Formula	Space group	System	Theory	Remark	Result
reaction Al(CH3)(Cp)* → Al(Cp)* + CH3* on Al/Ru-terminated RuAl(110)	-	-	RPBE//rev-vdW-DF2	this method puts whole depositions too far uphill; an adsorbate's ring lies on the surface, and has nearly left its metal	ΔE of reaction with adsorbates at infinite separation 0.61 eV
bare Cu(111) facet	-	reaction SiH3(NiPr2) → SiH3* + NiPr2* (dissociative adsorption), 0.88 nm² cell	transition-state theory on r2SCAN+rVV10	this method missed its lab check on barriers	log10 of the rate coefficient in s⁻¹ for crossing the barrier out of the adsorbed state at 100 °C -3.4; log10 of the rate coefficient in s⁻¹ for crossing the barrier out of the adsorbed state at 200 °C 0.1; log10 of the rate coefficient in s⁻¹ for crossing the barrier out of the adsorbed state at 300 °C 2.4; log10 of the rate coefficient in s⁻¹ for crossing the barrier out of the adsorbed state at 400 °C 4.0
C on O's site near the interface of amorphous HfO2 on amorphous InGaZnO4	-	0.9 Å into the amorphous InGaZnO4 from interface 1	TASK	one site in one model; a metastable level in HSE06; the glass itself may hold the carrier; the same calculation in HSE06 missed its lab check	ε(-1/-2) − E_VBM, a-InGaZnO4 2.33 eV
amorphous InGaZnO4 quenched at 3 K/ps	-	O atom (bonded to 1 In, 1 Ga and 1 Zn; 3.51 Å from the defect) at interstitial H (charge -1; as a hydroxyl; nearest metals Zn at 2.5 Å, In at 2.5 Å, Zn at 2.5 Å, In at 2.6 Å and Zn at 2.6 Å)	r²SCAN	not checked against measurements; a learned potential made the glass; it may ionize in a larger cell; metals trap two of the electrons, and in HSE06 such forms are almost never as stable as charge +1; includes a lasting rearrangement of the glass; without the cell's charged background, about 0.2 eV higher per unit of positive charge; with the core hole its sign may differ	initial-state O 1s core-level binding energy shift relative to the O average in the defect-free film -0.52 eV; initial-state contribution to the O 1s binding energy shift, referenced to the same atom with no defect present -0.44 eV
rutile SnO2	-	carbon on the oxygen site (C_O), net spin 1 μB at charge +5 and 0 μB at charge +4, in a metastable form at charge +4	HSE	it has rearranged away from the named sites; one charge is never the lowest (negative U); the same atoms are lower as another defect; an unsure charge correction	mass-weighted displacement ΔQ between charge states +5 and +4 4.44 amu^½ Å; largest atomic displacement between the +5 and +4 charge states 0.26 Å
CH3CCHCCH2* → CH3CCHCCH* + H* on the Sc/Si-terminated ScSi(010) surface (lattice constants c < a < b)	-	-	harmonic transition-state theory on RPBE//rev-vdW-DF2	-	log₁₀ of the forward rate constant kf (s⁻¹) at 200 °C 6.3; log₁₀ of the forward rate constant kf (s⁻¹) at 300 °C 7.6; log₁₀ of the forward rate constant kf (s⁻¹) at 400 °C 8.5; log10 kb (s⁻¹ per site, unit coverages) at 300 °C 5.9
bare tetragonal SrTiO3(001), TiO2-ended	-	ordered monolayer of the carboxylic acid C19H38O2 (R-COOH → RCOO* + H*, R = octadecyl, H* on a surface anion), 4.95 molecules per nm², 3 per cell	optB88-vdW on rev-vdW-DF2 geometries	not checked against measurements	grafting energy per molecule from the vapour onto the ungrafted surface (favourable when negative) -3.95 eV
bare (110)-oriented tantalum surface	-	ordered monolayer of the thiol C6HF5S (R-SH → RS* + ½ H2, R = pentafluorophenyl), 4.35 molecules per nm², 2 per cell	rev-vdW-DF2	-	mean number of surface anchoring bonds 4 per molecule; mean d(S_mol–Ta_surf) 2.61 Å
TaB2	P6/mmm, no. 191	molybdenum diffusing by the vacancy mechanism, on Ta's site, paired with a vacancy of Ta	r²SCAN	this method missed its lab check; the ideal crystal is unstable in this method	activation energy of diffusion at a fixed vacancy concentration 5.60 eV
hexagonal BN	-	missing boron atom (v_B), net spin 1 μB at charge 0 and 2 μB at charge -1	DD-r2SCAN	may be a broken-symmetry spin state	mass-weighted displacement ΔQ between charge states 0 and -1 0.79 amu^½ Å; largest atomic displacement between the 0 and -1 charge states 0.10 Å
C	Fd-3m	Al on C's site next to Be on C's site, charge +1, spin 1, about C3v symmetry, nucleus: C with 3 C at 1.50 to 1.52 Å and 1 Al at 1.96 Å, with the most spin, mean of 3 alike	PBEsol on HSE06 geometries	-	¹³C Fermi contact term a 22.7 MHz; ¹³C anisotropic hyperfine parameter b (A∥ = a + 2b) 14.3 MHz; ∫(ρ↑ − ρ↓) dV over the atom's Voronoi cell 0.251 electrons
antimony in place of an nickel atom in amorphous Ni60Nb40	-	mean over sites	PBEsol on r2SCAN geometries	not checked against measurements; a learned potential made the glass; only 2 sites gave a value; sites were chosen for an easy hop of the host's atom	binding energy with an adjacent nickel vacancy, positive when binding is favorable 0.46 eV; energy barrier for hopping into an adjacent Ni vacancy 0.12 eV
vapor-phase WCl5(NiPr2) splitting into neutral WCl5 and NiPr2 fragments	-	-	r2SCAN-D4//ωB97X-D3(BJ)	not checked against measurements	D_0 1.91 eV
hydroxylated α-phase Al2O3(0001) at 15.3 bridging OH per nm²	-	reaction O-H* + SiBr4 → O-SiBr3* + HBr (first ligand exchange), 1.37 nm² cell	HSE06-D3(BJ)//r2SCAN+rVV10	r2SCAN+rVV10 missed its lab check on barriers	Ea (from the adsorbed state) 0.94 eV; ΔE‡ relative to separated reactants 0.23 eV; overall activation energy (maximum energy increase from any state to any later state, including desorption) 0.94 eV
wurtzite Zn0.67Mg0.33O with germanium substituted on 4.17% of cation sites and a compensating cation-vacancy concentration of 4.17% of cation sites	-	stress-free, one quasi-random Zn28Mg16Ge2O48 cell, single domain	HSE	not checked against measurements	elastic tensor component C11 187 GPa; elastic tensor component C12 100 GPa; elastic tensor component C13 83 GPa; elastic tensor component C33 160 GPa; elastic tensor component C44 45 GPa
Pca2₁ Hf0.5Zr0.5O2 with 3.12% Sc on cation sites and 1.56% H on anion sites	-	stress-free, one quasi-random Zr16Hf15ScO63H cell, uniform polarization reversal with the polar and spacer layers swapping roles	HSE06 on r2SCAN+rVV10 geometries	another path to the same state is lower	calculated E_gap (at the transition state) 6.0 eV